| Crystal | Space group | Method | Remark | Mixing enthalpy with respect to P4/nmm RbLiBr₂ and P4/nmm RbNaBr₂ [meV/atom] |
|---|---|---|---|---|
| Rb2NaLiBr4 | P4mm | PET-MAD-S 1.6 (machine-learned potential) | doubtful: the cell and its end members may not have kept one structure | 3.785 |